Computed values

Task: estimate the r²SCAN+rVV10 result for WF6 adsorbed on aminated monoclinic HfO2(001), with 3.8 bridging NH2 and 3.8 bridging OH per nm² (coverage 0.95 per nm², intact) (remark: the surface is metastable, as it has a lower form; at best metastable, as a reacted form is lower in r2SCAN+rVV10).
Answer: slab deformation energy 2.15 eV, E_def(adsorbate) 3.56 eV, interaction energy of the deformed adsorbate and surface -7.12 eV and nonlocal dispersion contribution to the adsorption energy -0.52 eV

Q: What does r²SCAN+rVV10 give for clean p(2×2) Si(100) with tilted (buckled) surface dimers and adsorbed W(CO)₆ (coverage 0.85 per nm², intact) (remark: at best metastable, as a reacted form is lower in r2SCAN+rVV10)?
A: The slab deformation energy is 0.47 eV, the E_def(adsorbate) is 2.45 eV, the interaction energy of the deformed adsorbate and surface is -3.66 eV and the nonlocal dispersion contribution to the adsorption energy is -0.46 eV.